First-principles data

When KNa2P3O9 [No. 2] is calculated with DFT-r2SCAN, the modulus of rigidity is 17 GPa and the modulus of elasticity in tension is 44 GPa. We ran DFT-HSE06 on Ruddlesden-Popper Sr2ZrO4 and found that its theoretical VBM–CBM gap is 4.74 eV.